Within r2SCAN meta-GGA, the (001) surface of lautite (CuAsS) (thickness t = 10.7 Å) is found to have a density of states within about 0.2 eV of the Fermi level of 0.419 states/eV per atom.

The (110) surface of Co2FeAl (space group P4/mmm) (4.0 Å film) was studied in DFT (PBEsol), where its density of states within about 0.2 eV of the Fermi level equals 1.208 states/eV per atom, its spin polarisation near the Fermi level equals -56.08 % and its largest spin moment on one atom equals 2.834 μB.